formula  case  functional  remark  result
the gas-phase dissociative electron attachment e⁻ + IrF3Cl → IrF2Cl⁻ + F  -  CCSD(T)//ωB97X-D3(BJ)  not checked against measurements; a ground state's spin is unsure  thermochemical threshold at 0 K 0.25 eV
gaseous AlMe(PH3)  name: methyl(phosphine)aluminium  B2GP-PLYP-D3(BJ)//ωB97X-D3(BJ)  not checked against measurements; more diffuse functions might bind the anion more; the ion is at best metastable  adiabatic electron affinity EA_ad 0.01 eV; E(neutral) − E(anion) at the anion's equilibrium geometry 0.24 eV
Ruddlesden-Popper-type Sr3Hf2O7  coherently strained (001) film, biaxial ε_∥ = -2%, C2/c symmetry  HSE06 on r²SCAN+rVV10 geometries  not checked against measurements  calculated band gap 5.92 eV
reaction of surface-bound MoO(OH)Br2 with one hydrogen adatom that leaves MoOBr2 and H2O adsorbed on the Mo/N-terminated (001) face of beta-phase Mo2N  -  harmonic transition-state theory on RPBE//rev-vdW-DF2  the saddle is only one stage's, and another may be higher; DFT didn't follow the whole path  log10(k_f/s⁻¹) at 200 °C, per site at unit coverages -7.3; log10(k_f/s⁻¹) at 300 °C, per site at unit coverages -3.7; log10(k_f/s⁻¹) at 400 °C, per site at unit coverages -1.1; log10 of the backward rate constant in site⁻¹ s⁻¹ at 300 °C and unit coverages 7.4